DFT (r2SCAN) gives MnCr$_2$Co$_3$ in No. 12 (on the lattice of MnPt2Co3) a net magnetic moment μ of 2.59 μB per atom.